DFT (PBEsol) predicts that La3Sn4 [Cmcm, No. 63] has a magnetization M of 0.00 μB/atom. DFT (PBEsol) gives Heusler Ni2TiGa a magnetization M of 0.00 μB/atom. r2SCAN meta-GGA predicts that beta-SrNH has a magnetization M of 0.00 μB/atom. r2SCANh gives YCu16In7Al8Se16S16 [P1, No. 1] a magnetization M of 0.00 μB/atom.